r2SCAN predicts that rhombohedral Sc<sub>4</sub>Ru<sub>2</sub>CuGa (R-3m, #166) has a formation energy from the elements of -0.55 eV/atom.

r2SCAN predicts that Sc4Pd5In (P4/mmm) has a formation energy from the elements of -0.86 eV/atom.

r²SCAN+rVV10 predicts that trigonal TlCdSeCl (P3m1, #156) has a formation energy from the elements of -0.90 eV/atom.

r2SCAN predicts that LaIr2Ge4 (Pnma) has a formation energy from the elements of -0.62 eV/atom.